Computed values

formula, system, theory, remark, result
clean Cu(111), "ordered monolayer of the carboxylic acid C13H26O2 (R-COOH → RCOO* + ½ H2, R = dodecyl), molecular coverage 5.21 nm⁻², 2 per periodic cell", r²SCAN+rVV10 on rev-vdW-DF2 geometries, this kind of calculation missed its lab check; such changes were mostly too negative, change in work function on coating -1.10 eV
bare TiN(100) surface, "ordered monolayer of the phosphonic acid C6H7O3P (R-PO(OH)2 → RPO3* + H2, R = phenyl), molecular coverage 3.74 nm⁻², 1 per periodic cell", r²SCAN+rVV10 on rev-vdW-DF2 geometries, this kind of calculation missed its lab check; such changes were mostly too negative, change in work function on coating 0.57 eV
bare anatase TiO2(101) slab, "ordered monolayer of the carboxylic acid C5H10O2 (R-COOH → RCOO* + H*, R = butyl, H* on a surface anion), molecular coverage 2.58 nm⁻², 1 per periodic cell", rev-vdW-DF2, this kind of calculation missed its lab check; such changes were mostly too negative, "change in work function on coating (the step in the vacuum level, with no band bending) -1.31 eV"
"hydroxylated α-Al2O3(0001), with 15.3 bridging OH per nm²", "ordered monolayer of the aminosilane C10H17NSi (O-H* + R-SiMe2(NMe2) → O-SiMe2R* + HNMe2, R = phenyl), 3.41 molecules per nm², 2 per cell", r²SCAN+rVV10 on rev-vdW-DF2 geometries, this kind of calculation missed its lab check; such changes were mostly too negative; includes a rearrangement of the surface, "change in work function on coating (the step in the vacuum level, with no band bending) 1.11 eV"
clean Mo(110), "ordered monolayer of the phosphonic acid C6H7O3P (R-PO(OH)2 → RPO3H* + ½ H2, R = phenyl), molecular coverage 4.09 nm⁻², 2 per periodic cell", optB88-vdW on rev-vdW-DF2 geometries, this kind of calculation missed its lab check; such changes were mostly too negative; noisy by about 0.05 eV, change in work function on coating -2.64 eV
bare Au(111), "ordered monolayer of the thiol C7H8S (R-SH → RS* + ½ H2, R = benzyl), 3.43 molecules per nm², 1 per cell", optB88-vdW on rev-vdW-DF2 geometries, this kind of calculation missed its lab check; without the metal adatoms that real thiolates bind; such changes were mostly too negative; noisy by about 0.05 eV; without the herringbone reconstruction, change in work function on coating -1.25 eV
bare monoclinic WO3(001) substrate, "ordered monolayer of the phosphonic acid C11H25O3P (R-PO(OH)2 → RPO3H* + H*, R = undecyl, H* on a surface anion), molecular coverage 3.69 nm⁻², 2 per periodic cell", BEEF-vdW on rev-vdW-DF2 geometries, "this kind of calculation missed its lab check; such changes were mostly too negative; protons moved, so the layer isn't quite the equation's product", "change in work function on coating (the step in the vacuum level, with no band bending) -1.76 eV"
α-cristobalite SiO2(101) with 4.9 single silanols per nm², "ordered monolayer of the aminosilane C11H19NSi (O-H* + R-SiMe2(NMe2) → O-SiMe2R* + HNMe2, R = benzyl), 2.45 molecules per nm², 2 per cell", BEEF-vdW on rev-vdW-DF2 geometries, this kind of calculation missed its lab check; such changes were mostly too negative, "change in work function on coating (the step in the vacuum level, with no band bending) -0.64 eV"
bare monoclinic ZrO2(-111) substrate, "ordered monolayer of the phosphonic acid C11H25O3P (R-PO(OH)2 → RPO3H* + H*, R = undecyl, H* on a surface anion), molecular coverage 2.25 nm⁻², 1 per periodic cell", optB88-vdW on rev-vdW-DF2 geometries, "this kind of calculation missed its lab check; such changes were mostly too negative; protons moved, so the layer isn't quite the equation's product", "change in work function on coating (the step in the vacuum level, with no band bending) -1.07 eV"
bare Ta(110), "ordered monolayer of the phosphonic acid C18H39O3P (R-PO(OH)2 → RPO3H* + ½ H2, R = octadecyl), 5.21 molecules per nm², 2 per cell", optB88-vdW on rev-vdW-DF2 geometries, this kind of calculation missed its lab check; such changes were mostly too negative; noisy by about 0.05 eV, change in work function on coating -2.83 eV
clean Ru(0001), "ordered monolayer of the carboxylic acid C13H10O2 (R-COOH → RCOO* + ½ H2, R = biphenyl-4-yl), molecular coverage 4.54 nm⁻², 2 per periodic cell", r²SCAN+rVV10 on rev-vdW-DF2 geometries, this kind of calculation missed its lab check; such changes were mostly too negative, change in work function on coating -2.03 eV
clean Co(0001), "ordered monolayer of the thiol C11H24OS (R-SH → RS* + ½ H2, R = 11-hydroxyundecyl), molecular coverage 4.76 nm⁻², 1 per periodic cell", optB88-vdW on rev-vdW-DF2 geometries, this kind of calculation missed its lab check; such changes were mostly too negative; noisy by about 0.05 eV, change in work function on coating -2.53 eV
Si(111) with every atop Si site capped by one H atom, "ordered monolayer of the alkyne C12H5F17 (Si-H* + R-C≡CH → Si-CH=CHR*, R = 1H,1H,2H,2H-perfluorodecyl), molecular coverage 2.23 nm⁻², 2 per periodic cell", BEEF-vdW on rev-vdW-DF2 geometries, this kind of calculation missed its lab check; such changes were mostly too negative, "change in work function on coating (the step in the vacuum level, with no band bending) -0.22 eV"
bare Cu2O(111) surface, "ordered monolayer of the amine C10H6F17N (R-NH2 → RNH2*, R = 1H,1H,2H,2H-perfluorodecyl), molecular coverage 1.61 nm⁻², 1 per periodic cell", r²SCAN+rVV10 on rev-vdW-DF2 geometries, this kind of calculation missed its lab check; such changes were mostly too negative; a non-stoichiometric surface may be more stable; includes a rearrangement of the surface; the reference surface relaxed to a lower form, "change in work function on coating (the step in the vacuum level, with no band bending) -0.98 eV"
bare monoclinic HfO2(001) substrate, "ordered monolayer of the thiol C4H10S (R-SH → RS* + H*, R = butyl, H* on a surface anion), molecular coverage 3.79 nm⁻², 1 per periodic cell", optB88-vdW on rev-vdW-DF2 geometries, this kind of calculation missed its lab check; such changes were mostly too negative, "change in work function on coating (the step in the vacuum level, with no band bending) -1.26 eV"
clean Ag(111), "ordered monolayer of the thiol C10H5F17S (R-SH → RS* + ½ H2, R = 1H,1H,2H,2H-perfluorodecyl), molecular coverage 2.78 nm⁻², 1 per periodic cell", BEEF-vdW on rev-vdW-DF2 geometries, this kind of calculation missed its lab check; without the metal adatoms that real thiolates bind; such changes were mostly too negative, change in work function on coating 0.56 eV